| compound | space group | system | method | remark | result |
|---|---|---|---|---|---|
| Ag at the Σ7 (111) twist grain boundary in fcc Cu | - | substituting for Cu, 2.58 solute atoms per nm² | r²SCAN + Landauer transport | this method missed its lab check on pure metals' clean boundaries; the solute changed the boundary's structure; may not be converged | specific resistance added to the clean boundary's 0.016 fΩ m²; specific resistance 0.120 fΩ m²; mean electron reflection probability 11.8 %; Landauer conductance per area 0.9844 ×10¹⁵ S/m² |
| thermal ALD of Mo on Mo(321) using CpMo(CO)2(NO) followed by CH₃OH | - | doses: 10 Pa for 2 s then 100 Pa for 10 s, with 5 s purges | a mean-field microkinetic model on RPBE//rev-vdW-DF2 (worse than guessing on published processes) | this model missed its lab check; every site acts as a step edge in the model; the model has no sink for the precursor's carbon, so any that stays limits growth; saturation is unsure, as dense layers rebuild the surface; no growth of Mo, with solid C favoured; that may be false, as this functional puts deposition too far uphill; not yet steady | net Mo growth per cycle (400 °C) 0.00 atoms/nm² |
| the aqueous cleavage of the Si-O bond of SiH(OH)2-OSiH3 (a cluster model of hydrogen silsesquioxane) by F⁻ | - | 3 further explicit waters, etchant at 1 mol/L, associative path | ωB97M-V/SMD//B3LYP-D4 | this method missed its lab check | electronic energy of the reactant complex relative to the separated reactants -59.7 kJ/mol; electronic energy of the first transition state relative to the separated reactants (Si-F forms) -41.4 kJ/mol; electronic energy of the intermediate relative to the separated reactants (adduct) -56.7 kJ/mol; electronic energy of the second transition state relative to the separated reactants (Si-O breaks) -24.1 kJ/mol; electronic energy of the product complex relative to the separated reactants -39.5 kJ/mol |
| amorphous mixed oxide of indium, gallium and zinc in the atomic proportions 1:2:1 | - | Ga atom (bonded to 4 O; 3.73 Å from the defect) at an O vacancy holding one H (charge +1; as H on metal; the missing O was bonded to 3 In and 1 Ga; nearest metals In at 1.9 Å, In at 2.5 Å, In at 2.6 Å, Ga at 2.7 Å and Zn at 3.0 Å) | HSE06 on r²SCAN geometries | such values missed their lab check; a learned potential made the glass; includes a lasting rearrangement of the glass | quadrupole coupling C_Q of ⁷¹Ga 20.9 MHz |
| reaction SiF(NH₃)⁺(g) → Si(NH₃)⁺(g) + F(g) | - | - | ωB97M-V//ωB97X-D3(BJ) | not checked against measurements | dissociation energy at 0 K 6.46 eV |
| a free-standing (001) film of 5 cation layers cut from tetragonal (P42/nmc) HfO2 | - | indexed on a 3.6 × 3.6 × 5.2 Å cell, bare | r²SCAN+rVV10 | not checked against measurements; it may have no barrier to the lower form; only metastable | spacing between cation layers 1 and 2 (counted from the surface, mean of both faces) 2.625 Å; spacing between cation layers 2 and 3 (counted from the surface, mean of both faces) 2.606 Å |
| gaseous ReMe | - | name: methylrhenium | ωB97X-D3(BJ) | - | Re-C distance 2.042 Å |
| clean W(110) | - | O atom (bonded to C and Si, and to W of the surface) of intact adsorbed SiMe3(OMe), coverage 0.88 per nm² | RPBE ΔSCF on r²SCAN+rVV10 geometries | not checked against measurements | core-level O 1s binding-energy shift (relative to O bonded to C and Si in gaseous SiMe3(OMe), after adding the adsorbate-free surface's work function) 0.14 eV |
| bixbyite diindium trioxide | Ia3̄ | Li_In, on the In site with 6 O neighbours at a mean 2.19 Å, net spin 1 μB at charge +1 and 0 μB at charge 0 | DD-r²SCAN | the same atoms are lower as another defect | transition level above valence band (+1/0) 1.16 eV; transition level below conduction band (+1/0) 2.36 eV |
| bare TiN(100) | - | surface Ti atom (bonded to 5 N, and to O of the adsorbate; 0.1 Å below the adsorbate-free surface's top heavy atom; one of 4 alike) beside intact adsorbed W(CO)6, coverage 0.86 per nm² | r²SCAN+rVV10 | - | shortest bond length Ti-N 2.04 Å; longest bond length Ti-N 2.12 Å; bond length Ti-O (to the adsorbate) 2.46 Å |
| isolated system of two neutral krypton atoms | - | lowest electronic state found, head-on collision, by centre-of-mass energy | scalar-relativistic MP2 | the same calculation in r2SCAN missed its lab check on noble gases' repulsion below 80 eV | distance of closest approach (at 1 eV) 2.665 Å; distance of closest approach (at 3 eV) 2.336 Å; distance of closest approach (at 10 eV) 1.947 Å; distance of closest approach (at 30 eV) 1.567 Å; distance of closest approach (at 100 eV) 1.170 Å; distance of closest approach (at 300 eV) 0.875 Å |
| the reaction AlHF2* → AlF2* + H* on Ru(0001) | - | - | RPBE//rev-vdW-DF2 | this method puts whole depositions too far uphill | reaction energy (each species adsorbed separately) 0.01 eV |